Compound	Space group	System	Theory	Remark	Result
Fe8CoNi7	P2/m	-	r2SCAN meta-GGA	-	near-Fermi-level density of states (DOS, window half-width ≈ 0.4 eV) 0.642 states/eV per atom; spin polarization P close to the Fermi level -58.86 %; highest spin moment of any atom 2.894 Bohr magnetons
orthorhombic Ti₂TaVGe₄Si₄	C222	-	DFT (PBE)	-	near-Fermi-level density of states (DOS, window half-width ≈ 0.4 eV) 0.350 states/eV per atom; ΔE_mix vs. F222 TiTaGe₂Si₂ and F222 TiVGe₂Si₂ 1.545 meV per atom
trigonal Ni-Al compound NiAl₂	P3̄m1	neutral Al vacancy, 27-atom cell	DFT (PBEsol)	-	near-Fermi-level density of states (DOS, window half-width ≈ 0.4 eV) 0.461 states/eV per atom
SnGe2Si5C4	Pm	-	DFT (PBEsol)	-	near-Fermi-level density of states (DOS, window half-width ≈ 0.4 eV) 0.205 states/eV per atom
rhombohedral Nb₂CAl	R3̄m	P substituting for C, 1 in 7	r2SCAN meta-GGA	-	near-Fermi-level density of states (DOS, window half-width ≈ 0.4 eV) 0.584 states/eV per atom
TiNb2Al9	C2/m	neutral C interstitial, 36-atom cell	DFT (PBEsol)	-	near-Fermi-level density of states (DOS, window half-width ≈ 0.4 eV) 0.232 states/eV per atom
tetragonal calcium ruthenium germanide CaRu₂Ge₂	I4/mmm	neutral Ge vacancy, 25-atom cell	DFT (PBE)	-	near-Fermi-level density of states (DOS, window half-width ≈ 0.4 eV) 0.671 states/eV per atom
rock-salt GaTe	-	-	revPBE	-	near-Fermi-level density of states (DOS, window half-width ≈ 0.4 eV) 0.371 states/eV per atom
hexagonal scandium tantalum indium carbide ScTaInC	P6₃mc	neutral Sc vacancy, under +0.8% of biaxial strain in the (0001) plane, 32-atom cell	DFT (PBE)	-	near-Fermi-level density of states (DOS, window half-width ≈ 0.4 eV) 0.424 states/eV per atom
(112̄0)-oriented hexagonal rhodium germanide RhGe surface	P6₃mc	7.4 Å film	DFT (PBE)	-	near-Fermi-level density of states (DOS, window half-width ≈ 0.4 eV) 0.501 states/eV per atom
hexagonal tungsten molybdenum nitride W₂MoN₃	P6̄m2	O substituting for N (next to 6 W), under +2% of biaxial strain in the (0001) plane, 1 in 12	r2SCAN meta-GGA	-	near-Fermi-level density of states (DOS, window half-width ≈ 0.4 eV) 0.492 states/eV per atom
tetragonal Ti-Cd-Pb compound Ti₂CdPb	I4/mmm	neutral Ti antisite on the Cd site, 32-atom cell	DFT (PBE)	-	near-Fermi-level density of states (DOS, window half-width ≈ 0.4 eV) 1.028 states/eV per atom
tetragonal Ti-Ru-Al compound Ti₂RuAl	P4/mmm	Ga substituting for Al, 25% Ga	DFT (PBEsol)	doubtful: the average over energy may be far from the value at the Fermi level itself, and can even change the other way	near-Fermi-level density of states (DOS, window half-width ≈ 0.4 eV) 0.819 states/eV per atom
InPb3Al8	P-3m1	-	DFT-LDA	-	near-Fermi-level density of states (DOS, window half-width ≈ 0.4 eV) 0.437 states/eV per atom
orthorhombic YRe₂SiC	Cmcm	-	RPBE	-	near-Fermi-level density of states (DOS, window half-width ≈ 0.4 eV) 0.515 states/eV per atom
rhombohedral Si₇C	R3	As substituting for C, 1 in 4	TPSS	-	near-Fermi-level density of states (DOS, window half-width ≈ 0.4 eV) 0.184 states/eV per atom